{"compound": "HfO2", "space_group": "Pca21", "system": "La dopant on a Hf site next to a Ta dopant on a Hf site (La_Hf–Ta_Hf), q = +1, S = 1/2, approximately C1 symmetry", "method": "PBEsol on HSE06 geometries", "remark": "a lower, rearranged state exists; the electron may be partly the host's own", "spin population summed over all Hf atoms [electrons]": -0.01, "spin population summed over all La atoms [electrons]": 0.04, "spin population summed over all O atoms [electrons]": 0.98, "spin population summed over all Ta atoms [electrons]": 0.00}